Simulation summary

| Compound | Case | Method | Remark | Result |
|---|---|---|---|---|
| R-stacked bilayer of trigonal prismatic WS2 with the top-layer anions directly above the bottom-layer metal atoms | εxx = εyy = -2%, atomic planes listed from the bottom, A/B/C for anions and a/b/c for cations | rev-vdW-DF2 | not checked against measurements; sensitive to the choice of valence shells | interlayer spacing between the facing atomic planes 3.077 Å |
| an antiparallel bilayer of HfS2 in AbC AcB stacking | at +2% biaxial strain, sites lettered from the bottom, anions in capitals | optB86b-vdW | not checked against measurements; sensitive to the choice of valence shells | interlayer spacing between the facing atomic planes 3.032 Å |
| a bilayer of H-WSTe (Te-W-S from the bottom) on MoSe2 in AbA BaB stacking | sites lettered from the bottom, anions in capitals, strained to a common lattice | rev-vdW-DF2 | not checked against measurements; sensitive to the choice of valence shells | interlayer spacing between the facing atomic planes 3.299 Å |
| a bilayer of α-In2Se3-type Ga2Se3 (fourfold side down) in AbBcA CaAbC stacking | sites lettered from the bottom, anions in capitals | r2SCAN+rVV10 | - | interlayer spacing between the facing atomic planes 3.291 Å; interlayer breathing mode of rigid layers 22.7 cm-1 |
| AbBcA BaCcB configuration of double-layer In2S3 (α-In2Se3 structure type, outer cations tetrahedral, inner cations octahedral) | sites labeled bottom to top, uppercase for anions and lowercase for cations | optB86b-vdW | not checked against measurements; a layer's own planes slip at some shifts, so it may keep its form only by symmetry; sensitive to the choice of valence shells | interlayer spacing between the facing atomic planes 2.895 Å |
| bilayer α-In2Se3 with AbBcA BaCcB stacking (tetrahedral sides facing away from each other) | under a normal load of 4 GPa, stacking sequence read from the bottom, uppercase = anion | r2SCAN+rVV10 | not checked against measurements; a layer's own planes slip at some shifts, so it may keep its form only by symmetry | interlayer spacing between the facing atomic planes 2.608 Å; electrostatic potential step (vacuum above minus below) 46.9 mV; interlayer shear mode of rigid layers 21.3 cm-1; interlayer breathing mode of rigid layers 37.2 cm-1; mean electrostatic potential at the upper layer's atoms minus the lower's 45.8 mV; electron transfer from the lower layer to the upper -1.99 ×10¹² cm⁻² |
| 180°-twisted ZrSe2 bilayer with AbC AcB stacking | εxx = εyy = -2%, atomic planes listed from the bottom, A/B/C for anions and a/b/c for cations | DFT-LDA | not checked against measurements; rough, as the gap is nearly or fully closed | interlayer spacing between the facing atomic planes 2.910 Å; electrostatic potential step (vacuum above minus below) 31.5 mV; interlayer shear mode of rigid layers 13.1 cm-1; interlayer breathing mode of rigid layers 35.5 cm-1; mean electrostatic potential at the upper layer's atoms minus the lower's 2.8 mV |
| a bilayer of α-In2Se3-type Ga2S3 (fourfold side down) in AbBcA BcCaB stacking | sites lettered from the bottom, anions in capitals | DFT-LDA | not checked against measurements | interlayer spacing between the facing atomic planes 2.959 Å; electrostatic potential step (vacuum above minus below) -2929.3 mV; interlayer shear mode of rigid layers 17.4 cm-1; interlayer breathing mode of rigid layers 27.2 cm-1 |
| R-stacked bilayer of trigonal prismatic MoSe2 with the top-layer anions directly above the bottom-layer metal atoms | under a normal load of 8 GPa, stacking sequence read from the bottom, uppercase = anion | optB86b-vdW | not checked against measurements; sensitive to the choice of valence shells | interlayer spacing between the facing atomic planes 2.649 Å |
| two-layer vdW heterostructure stacked AbA BcB with MoSe2 beneath MoSSe (Se-Mo-S from the bottom) | atomic planes listed from the bottom, A/B/C for anions, layers strained to share one in-plane unit cell | r2SCAN+rVV10 | not checked against measurements | interlayer spacing between the facing atomic planes 3.288 Å; electrostatic potential step (vacuum above minus below) -772.9 mV; interlayer shear mode of rigid layers 16.8 cm-1; interlayer breathing mode of rigid layers 29.7 cm-1; electron transfer from the lower layer to the upper 1.22 ×10¹² cm⁻² |
| parallel bilayer of GaSe-type AlTe on InSe in AbbA BccB stacking | atomic planes listed from the bottom, A/B/C for anions, layers strained to share one in-plane unit cell | optB86b-vdW | not checked against measurements; sensitive to the choice of valence shells | interlayer spacing between the facing atomic planes 3.228 Å |
| monolayer SnS2 on monolayer GaS (parallel, AbbA BcA stacking) | atomic planes listed from the bottom, A/B/C for anions, layers strained to share one in-plane unit cell | optB86b-vdW | not checked against measurements; sensitive to the choice of valence shells | interlayer spacing between the facing atomic planes 3.071 Å |